Calculated properties

According to r2SCAN+rVV10, atomic Cl adsorbed on α-cristobalite SiO2(101) with 4.9 Cl per nm² (coverage 0.61 per nm²) has a shortest bond from adsorbate Cl to surface Cl of 2.77 angstrom.